DFT results

crystal  symmetry  case  functional  remark  result
Tl3SbS3  R3m, #160  -  r2SCAN  -  shear modulus 8 GPa; Young's modulus 21 GPa
Mg2InSbN4  Pmn21  interstitial Al  r2SCAN  may include the filling of a band, with the framework broken  binding energy of one added Al atom -2.35 eV
Sc16Ge15O50(CO6)  R-3m, #166  -  r2SCAN  -  density 5.15 g/cm³; energy above competing phases 83 meV/atom; cohesive energy 5.96 eV/atom
K3In2Te4  P-1, #2  -  r2SCAN  -  calculated band gap 1.61 eV